First-principles data

Crystal, Space group, Case, Method, Remark, Result
first transition state for Ge-Si bond cleavage by F⁻ in the SiGe cluster model Ge(SiH3)(OH)2-SiH3 in water, -, "6 further explicit waters, etchant at 1 mol/L, direct path with no adduct; at this point: Ge-F forms and Ge-Si breaks", ωB97M-V/SMD//B3LYP-D4, -, Wiberg bond order between the central Ge and the leaving Si 0.08; net atomic charge of the germanium centre from intrinsic atomic orbitals 1.34 e; IAO atomic charge on the departing Si atom -0.28 e; Wiberg index for the partially formed Ge-F bond 0.58
the reaction C6H6* → cyclo[CCHCHCHCHCH]* + H* on Mo(111), -, -, r²SCAN+rVV10//rev-vdW-DF2, not checked against measurements, "surface reaction energy ΔE, each adsorbate in its own cell -0.01 eV"
Si dangling bond bonded to two O atoms and one Si atom near the interface between SiO2 and Si(110), -, "1.4 Å into the amorphous SiO2 from interface 1, total charge +1, reaction: Si-H + H in a bond of the channel → bare Si + H2", hybrid DFT (HSE06), one path at one site in one model; this method missed its lab check, "initial state (IS) energy with the noninteracting neutral dangling bond, H2 gas molecule and Si valence-band-edge hole as the reference -0.87 eV; relative energy of the transition state (zero: isolated neutral dangling bond + gaseous H2 + hole at the top of the Si valence band) 0.58 eV; energy of the final state with respect to the bare neutral dangling bond, a free H2 molecule and a hole at the silicon valence band maximum -0.66 eV"
HfZrO4, Cmmm, "C on Zr's site, with the pure elements as reservoirs", rev-vdW-DF2 with HSE06 band edges, not checked against measurements, midgap formation energy 9.14 eV; lowest-formation-energy charge state at midgap 0.00 e